{"formula": "CaCo3Ti4O12", "sg": "Im-3", "xc": "PBE+U", "magnetic moment per atom [μ_B/atom]": 0.45}
{"formula": "Gd3EuB24", "sg": "P4/mmm", "xc": "PBE+U", "magnetic moment per atom [μ_B/atom]": 0.01}
{"formula": "FeCo7", "sg": "P4/mmm", "case": "under uniaxial strain of -1.5% in the [100] direction, other dimensions fixed", "xc": "DFT (PBEsol)", "magnetic moment per atom [μ_B/atom]": 1.72}
{"formula": "PbRuSe4", "sg": "Cmmm", "xc": "AM05", "magnetic moment per atom [μ_B/atom]": 0.00}
{"formula": "W2CoNi", "sg": "P4/mmm", "xc": "LAK", "remark": "not the ground state", "magnetic moment per atom [μ_B/atom]": 0.50}
{"formula": "Ru2FeSn", "sg": "Fm-3m", "xc": "WC", "magnetic moment per atom [μ_B/atom]": 1.02, "measured": "saturation moment per atom = 0.825 μB (Heusler, 77 K, in a field of 7 kOe)"}
{"formula": "ThGd", "sg": "Pm-3m", "xc": "PBEsol+U", "remark": "not the ground state", "magnetic moment per atom [μ_B/atom]": 3.75}
{"formula": "Rb2Mn2Ge2O7", "sg": "P-31m", "xc": "DFT (r2SCAN)", "magnetic moment per atom [μ_B/atom]": 0.00}
{"formula": "Sr2ZrRuO6", "sg": "I4/m", "case": "biaxially strained by +3% in the (001) plane", "xc": "DFT (r2SCAN)", "magnetic moment per atom [μ_B/atom]": 0.20}
{"formula": "Bi2RuFeO6", "sg": "R3", "xc": "DFT (r2SCAN)", "magnetic moment per atom [μ_B/atom]": 0.48}
{"formula": "Fe3Co3Ga2C", "sg": "P4mm", "case": "biaxially strained by +0.5% in the (001) plane", "xc": "DFT (PBE)", "magnetic moment per atom [μ_B/atom]": 0.80}
{"formula": "AgPtCrF6", "sg": "P31c", "xc": "DFT (r2SCAN)", "magnetic moment per atom [μ_B/atom]": 0.00}